{"formula": "SrCa2Ag2Al7", "sg": "R-3m", "xc": "DFT (r2SCAN)", "cell volume per atom [Å3/atom]": 21}
{"formula": "Mg5PdZn4", "sg": "P4/mmm, no. 123", "xc": "DFT (r2SCAN)", "Im ε_inter at ħω = 0.5 eV": 88, "Im ε_inter at ħω = 0.75 eV": 105, "Im ε_inter at ħω = 1 eV": 69, "Im ε_inter at ħω = 1.25 eV": 42, "Im ε_inter at ħω = 1.5 eV": 24, "Im ε_inter at ħω = 2 eV": 12}